Computed values

Calculations on a complex of a tungsten atom occupying a hafnium lattice site and a carbon atom occupying an oxygen lattice site in baddeleyite-type hafnium oxide with HSE (remark: some electrons of C_O–W_Hf(-4) may be the host's own; C_O–W_Hf can rearrange into a lower defect; some electrons of W_Hf(-3) may be the host's own) yield a complex binding energy (energy cost of separating the pair) for Fermi level at the conduction band minimum of -0.42 eV.